Calculated properties

| compound | space group | system | theory | nearest-neighbour Sr–N distance, charge state 0 [Å] | off-centre displacement of the Sr atom at charge 0 [Å] | nearest-neighbour Sr–N distance, charge state -1 [Å] | off-centre displacement of the Sr atom at charge -1 [Å] |
|---|---|---|---|---|---|---|---|
| Al7BN8 | Cm | Sr substituting for B, an ordered alloy | r²SCAN | 2.34 | 0.10 | 2.34 | 0.15 |
| indium nitride | - | Sr substituting for In | HSE06 | 2.39 | 0.16 | 2.38 | 0.01 |